Simulation summary

- Si adatom on ZrSi₂(001) (C49 structure, Si/Zr termination), ideal bulk termination: GGA-PBEsol (remark: the same calculation in r2SCAN missed its lab check on pure metals' adatoms; a lower path may exist; this ideal face wouldn't be stable in equilibrium) Em⊥, migration barrier perpendicular to the [100] direction 1.92 eV, migration energy perpendicular to [100] referenced to the lowest metastable state on the path 1.68 eV
- a-SrTiO₃, reaction Sr-O + H2O → Sr-OH + H-O of one molecule with one Sr-O bond, one reaction site selected for a low transition state, bond length 2.76 Å, 7 O on the attacked Sr, 2 Ti and 2 Sr on the leaving O, angles to that bond at O of 93°, 95° and 135°: PBE0-D3(BJ) on r²SCAN+rVV10 geometries (remark: the same calculation in r2SCAN+rVV10 missed its lab check on reaction energies; a learned potential made the glass; other bonds change too; the search is unsure in glasses with a metal; the attacked bond doesn't fully break) reaction energy ΔE referenced to the isolated molecule and the bare glass, negative if favorable -0.71 eV
- silicon (100) surface, initially bare with p(2×2) buckled dimers, after adsorption of 6.8 × 10¹⁴ HBr molecules/cm², 1.18 nm² supercell: r²SCAN+rVV10 (remark: a rebuilt layer, which a real surface needn't reach; from a provisional projection) mean ICOHP of the intact back bonds to Si before the modification (lifted surface Si bonded to 2 Br and 1 H of the added atoms) -5.84 eV, mean ICOHP of the intact back bonds to Si after the modification (lifted surface Si bonded to 2 Br and 1 H of the added atoms) -5.38 eV
- the gas-phase ion-pair formation e⁻ + SiMe3(NC4H8) → SiMe2(NC4H8)⁺ + CH3⁻ + e⁻, ligand: pyrrolidino: ωB97M-V//ωB97X-D3(BJ) (remark: not checked against measurements) thermochemical onset at 0 K 9.07 eV
- amorphous Al2O3 with 7.2 OH per nm², Sn atom (bonded to 4 Cl, and to O of the surface) of intact adsorbed SnCl4, coverage 0.90 per nm²: PBEsol ΔSCF on r²SCAN+rVV10 geometries (remark: not checked against measurements; one small patch, and a learned potential made the glass; the surface is metastable, as it has a lower form) shift in Sn 3d5/2 core ionisation energy relative to tin attached to 4 Cl in SnCl₄ gas -2.45 eV
- polar orthorhombic Hf₀.₅Zr₀.₅O₂ (space group Pca2_1) with 12.5% of the cations replaced by Ga and 12.5% by Ta, zero stress, one Hf₁₂Zr₁₂Ga₄Ta₄O₆₄ special quasirandom structure (SQS): r²SCAN+rVV10 mean static dielectric constant at fixed strain 25.8, εa at fixed strain (static, long axis) 19.9, strain-clamped static dielectric constant εbb 28.3, clamped static relative permittivity along the polar axis c 29.0
- amorphous Si3N4 with 4.3 NH2 and 4.3 NH per nm², (cyclopentadienyl)tris(dimethylamido)hafnium adsorbed on a full inhibitor layer of trichloro(propyl)silane (bound by Si(nPr)Cl3 + H* → SiC3H7Cl2* + HCl; 2.6 per nm²), less one molecule per cell,, 1.16 nm² cell, gas at 10 Pa: transition-state theory on optB88-vdW//r²SCAN+rVV10 (remark: not checked against measurements; one patch of a glass that a learned potential made; the slab has a lower form; with estimated vibrations) log10 of the equilibrium fractional coverage by the intact molecule at 250 °C, ignoring reactions -6.6
- an adlayer of atomic H on Si-terminated HfSi(210) (axes b < c < a), 1.07 nm² cell: optB88-vdW//rev-vdW-DF2 (remark: not checked against measurements) E_form per adsorbate (mean, 16.8 nm⁻², H₂(g) reference) -0.10 eV, E_form per adsorbate (mean, 20.6 nm⁻², H₂(g) reference) -0.04 eV
- H in the core of the Σ13 (320)[001] STGB in FCC Cu, solute coverage 1.45 atoms/nm²: GGA-PBEsol (remark: the same calculation in r2SCAN missed its lab check) minimum segregation energy over all sites, relative to the most stable bulk Cu site (negative if bound) -0.25 eV
- Cl_O in amorphous In-Ga oxide (In:Ga = 2:1), O site originally coordinated by two Ga at 1.86 and 1.94 Å and one In at 2.26 Å: HSE06 (relaxed in HSE06) (remark: a learned potential made the glass; not checked against measurements; one site in one model) ΔE for filling V_O with ½Cl₂ (q = 0 → +1, EF = E_CBM, negative if favorable) -2.58 eV, ΔE for filling V_O with ½Cl₂ (q = +2 → +1, EF = E_CBM, negative if favorable) -1.07 eV
- amorphous SiO₂ with 4.1 OH/nm², bis(cyclopentadienyl)ruthenium adsorbed on a full inhibitor layer of (dimethylamino)trimethylsilane (bound by SiMe3(NMe2) + H* → SiC3H9* + C2H7N; 2.8 per nm²), less one molecule per cell,, surface cell area 1.45 nm²: transition-state theory on optB88-vdW//r²SCAN+rVV10 (remark: not checked against measurements; one patch of a glass that a learned potential made; the slab has a lower form; with estimated vibrations) activation energy for molecular desorption from the Arrhenius equation at 250 °C 0.79 eV, decadic logarithm of the molecular desorption rate constant in s⁻¹ at 150 °C 6.9, decadic logarithm of the molecular desorption rate constant in s⁻¹ at 250 °C 8.7, decadic logarithm of the molecular desorption rate constant in s⁻¹ at 350 °C 9.9
- Ni solute at the Σ7(213̄0)[0001] STGB in hcp Ru, replacing the most tightly squeezed ruthenium atom, one solute atom for every 0.61 nm²: r²SCAN (remark: this method missed its lab check) dopant or impurity segregation energy, bulk Ru substitutional site as zero (negative if trapped) -0.46 eV
- gas-phase dissociative electron attachment e⁻ + MeCN → CH2CN + H⁻, parent molecule: acetonitrile: CCSD(T)//ωB97X-D3(BJ) (remark: not checked against measurements) thermochemical onset at 0 K 3.37 eV
- interstitial O in amorphous In-Ga-Zn-O with an In:Ga:Zn atomic ratio of 10:1:1, site whose q = 0 optimized structure is a peroxide, cation distances 2.23 and 2.25 Å (both In) for one O, 1.97 Å (Zn), 2.26 Å (In) and 2.41 Å (In) for the other: HSE (remark: a learned potential made the glass; not checked against measurements, and a related check on crystals missed; a single hole may be bound too weakly; one site in one model) acceptor level (0/1−) below Ec 0.15 eV, double acceptor level (1−/2−) below Ec 0.61 eV, acceptor level (0/1−) above Ev 1.93 eV, double acceptor level (1−/2−) above Ev 1.46 eV
- gaseous Bi(OMe)⁺, cation of: methoxobismuth: ωB97M-V//ωB97X-D3(BJ) multiplicity of the most stable spin state 2
- MoF6 adsorbed on bare Co(0001), coverage 1.19 per nm², reacted: split into MoF5 (on Co) and F (on Co), 1 Mo-F bond opened: rev-vdW-DF2 (remark: the same calculation in r2SCAN+rVV10 missed its lab check; other products may be lower) reactive adsorption energy from the gas (negative if exothermic) -1.38 eV
- bixbyite In₂O₃, iron at the indium position (FeIn), charge +1, spin 2, on the In site with 6 O at a mean 2.19 Å, about C2 symmetry, nucleus: O with 3 In at 2.14 to 2.22 Å and 1 Fe at 2.15 Å, 2.15 Å from the atom with the most spin, mean of 2 alike: HSE ¹⁷O HFC principal value Aii (lowest in magnitude) -9.83 MHz, ¹⁷O HFC principal value Aii (second largest in magnitude) -10.4 MHz, ¹⁷O principal hyperfine coupling constant (largest in magnitude) -24.7 MHz, core-polarization contribution to the ¹⁷O isotropic hyperfine coupling constant 4.29 MHz
- clean (100)-oriented TiN surface, C atom (bonded to 2 H and 2 C; one of 2 alike) of intact adsorbed trimethyl(pyrrolidino)silane, adsorbate coverage of 0.86 per nm²: r²SCAN ΔSCF on r²SCAN+rVV10 geometries (remark: its lab check passed, but had no case like this; the hole is probably overscreened in this small cell) carbon 1s electron binding energy below the Fermi level after calibration against a single experimental peak 286.54 eV
- amorphous InGaZnO4 of low density (4.75 g/cm³), 24 In atoms, defect-free, quenched sample 6: HSE06 on r²SCAN geometries (remark: such values missed their lab check, which had only other elements; a learned potential made the glass) average absolute nuclear quadrupole coupling constant C_Q of ¹¹⁵In across all sites 232 MHz, mean absolute ¹¹⁵In C_Q of the 3 InO4 sites 228 MHz, mean absolute ¹¹⁵In C_Q of the 16 InO5 sites 226 MHz, mean absolute ¹¹⁵In C_Q of the 5 InO6 sites 254 MHz
- In-Ga-Zn oxide (amorphous, 4:2:3 metal atomic ratio), O atom (bonded to 1 In, 1 Ga and 1 Zn; 2.68 Å from the defect) at interstitial H (charge -1; as H on metal; nearest metals Zn at 1.6 Å, In at 2.1 Å, In at 2.9 Å, In at 3.0 Å and In at 3.1 Å): LAK on r²SCAN geometries (remark: such values missed their lab check; a learned potential made the glass; usually not the lowest form at this charge) ¹⁷O quadrupolar coupling constant C_Q 4.17 MHz
- S substituting for Ni at the (011) twin boundary in MnP-type NiSi, one solute atom per 0.66 nm²: GGA-PBEsol (remark: not checked against measurements) segregation energy at the most stable site, relative to a substitutional site in bulk NiSi (negative = favorable segregation) -0.25 eV
- monoclinic ZrO₂ of space group P21/c doped with Ga at a 12.5% cation-site fraction and F at a 6.25% anion-site fraction, zero stress, one Zr₂₈Ga₄O₆₀F₄ special quasirandom structure (SQS): r²SCAN+rVV10 (remark: not checked against measurements) BH 197 GPa, modulus of rigidity (Hill average) 81 GPa
- gas-phase dissociative electron attachment e⁻ + Rh(MeCp)(C2H4)2 → Rh(MeCp)(C2H4)⁻ + C2H4: r²SCAN-D4//ωB97X-D3(BJ) (remark: not checked against measurements) thermochemical onset at 0 K 0.82 eV
- Si substituting for Ti at the coincidence interface of C54 TiSi2(001) with bcc Ta(110), one antisite atom per 1.18 nm², matched at 6:15 surface cells, rotated by 10.7°, Ta strained by 1.6% and 0.2%, with a the shortest axis and c the longest: RPBE (remark: the same calculation in r2SCAN missed its lab check; an idealized interface, with no sites tried inside the Ta; the conductor would break within itself first) Rice–Wang change in the work of separation per antisite atom on the TiSi₂ fracture surface (negative if embrittling) -0.28 eV